Computed values

compound, symmetry, system, functional, remark, result, experimental value
CeNiZn, P-62m, "neutral Ni vacancy (9-fold site), 27-atom cell, from the pure elements", HSE06, doubtful: it includes the strain energy of another functional's geometry, E_f 1.4 eV, -
Cs2MnF5, P4/mmm, "Zn substituting for Mn, 1 in 4", HSE06, not the ground state, a-axis lattice constant 6.565 angstrom; cell parameter along the c axis 4.197 angstrom; average bond length at the dopant site (4 nearest neighbors) 2.015 angstrom; change in average atomic volume 0.955 %, -
(010) monoclinic FeCaBaN2 surface, #12, 9.9 Å film, r2SCAN, not the ground state, work function φ 2.6 eV, -
(11-20) rhombohedral Al2Pt4LaMg surface, #166, 4.3 Å film, PBEsol, doubtful, N(E) within ~0.2 eV of E_F 0.497 states/eV per atom, -
Ba4N4ClF, C2, -, PBEsol, -, N(E) within ~0.4 eV of E_F 0.364 states/eV per atom; alloy formation enthalpy from the C2/c parent compounds Ba2N2F and Ba2N2Cl 17.95 meV per atom, -
YBiV2O8, I-4m2, "(100) surface, 3.6 Å film", PBEsol, -, surface energy σ 0.5 J/m², -
(100) tetragonal Cu2LaP2 surface, #139, 11.6 Å film, SevenNet-l3i5 (machine-learned potential), -, surface energy σ 0.9 J/m², -
(100) orthorhombic MnRbCs2O4 surface, #44, 9.4 Å film, HISS, -, calculated energy band gap 3.6 eV, -
La2Ag3InAl4, P-4m2, "neutral Ag vacancy (5-fold site), 30-atom cell", PBEsol, -, N(E) within ~0.4 eV of E_F 0.515 states/eV per atom, -
(11-20) rhombohedral Cu2Ni3Ru2 surface, #166, 6.5 Å film, r2SCAN, -, surface energy σ 2.3 J/m², -
La4GeAsS2, P2/m, "neutral Ge-on-As antisite, 32-atom cell", r²SCAN+SOC, -, N(E) within ~0.4 eV of E_F 0.251 states/eV per atom, -
Ba3Pd2PtMn3Ga3, Cm, -, HSE12s, -, N(E) within ~0.4 eV of E_F 0.423 states/eV per atom; spin polarisation near the Fermi level 9.08 %; maximum atom-resolved spin moment 4.497 Bohr magnetons, -
(100) tetragonal In2PtSc surface, #139, 11.2 Å film, r2SCAN, -, N(E) within ~0.2 eV of E_F 0.509 states/eV per atom, -
(100) tetragonal ScYAs surface, #129, 6.1 Å film, LDA, -, work function φ 3.6 eV, -
(100) monoclinic ZnNa2PH surface, #11, 6.0 Å film, HSE06, -, calculated minimum vertical band gap 1.442 eV, -
cinnabar CdTe, -, "Sc_{Cd}, 1 in 12", TM, doubtful: it includes the strain energy of another functional's geometry, substitution energy E_sub -0.7 eV, -
tetragonal Rh2SrSiGe, #107, "As_{Ge}, 1 in 5", HSE06, -, substitution energy E_sub -0.2 eV, -
CaAlSiH, P3m1, "(11-20) surface, 10.3 Å film", r²SCAN+rVV10, -, ionisation energy 4.4 eV, -
(010) orthorhombic TaAgRb2S4 surface, #70, 6.8 Å film, PBEsol, -, ionisation energy 4.8 eV, -
cubic InRh2Fe, #225, -, vdW-DF-cx, -, N(E) within ~0.2 eV of E_F 1.094 states/eV per atom; average band velocity magnitude at E_F 1.772 10⁵ m/s; spin polarisation near the Fermi level -82.88 %; maximum atom-resolved spin moment 3.293 Bohr magnetons, -
ZrTiN2, P4mm, -, r2SCAN, -, a-axis lattice constant 3.138 angstrom; cell parameter along the c axis 17.75 angstrom, -
(11-20) trigonal Ti2HfC2N surface, #156, 7.8 Å film, r2SCAN, -, work function φ 3.5 eV, -
ScSr2SbO6, -, "(010)-oriented film, about 11 Å thick, with Se for the outermost O", r2SCAN, -, ionisation energy 6.2 eV, -
monoclinic Zn2HgS3, #4, "Bi_{Hg}, 1 in 4", r2SCAN, -, substitution energy E_sub 1.2 eV, -
orthorhombic ZnSe, #36, -, PBEsol, -, calculated energy band gap 1.3 eV, "ZnSe (cubic, F-43m): band gap 2.67 eV (300 K)"
trigonal RuMn2C6N6, #162, "v_{Mn}^{0}, 30-atom cell", evGW0@r²SCAN, -, calculated occupied-unoccupied gap 3.025 eV, -
GeSbTe3, -, two-dimensional crystal, r2SCAN, doubtful, work function φ 5.0 eV, -
orthorhombic Rh3ScY2, #65, -, r2SCAN, -, a-axis lattice constant 4.740 angstrom; b-axis length 14.20 angstrom; cell parameter along the c axis 3.355 angstrom; density 7.819 g/cm³; mean nearest-neighbor separation 2.844 angstrom; minimum interatomic distance 2.811 angstrom, -
(010) monoclinic ordered GaP0.6As0.4 surface, #8, 5.9 Å film, PBEsol, -, surface energy σ 0.8 J/m², -
(001) orthorhombic CdRb2O2 surface, #60, 9.4 Å film, r2SCAN, -, mean nearest-neighbor separation 2.367 angstrom; z_max − z_min of the slab's atomic positions 8.824 angstrom; minimum interatomic distance 2.029 angstrom, -
orthorhombic Pt3Ta, #59, -, PBEsol, -, N(E) within ~0.4 eV of E_F 0.535 states/eV per atom, -
tetragonal VTaSi2As2, #99, "As_{Si}^{0}, 24-atom cell", r2SCAN, -, N(E) within ~0.4 eV of E_F 0.270 states/eV per atom, -